Task: estimate the DFT-LDA result for the (001) surface of Mg3Cu2 (C2/m).
Answer: surface energy σ 0.82 J m-2

Task: estimate the r2SCAN meta-GGA result for the (1 0 2) Ag1 Al1 O4 Zn2 surface (I-42m).
Answer: surface energy σ 1.24 J m-2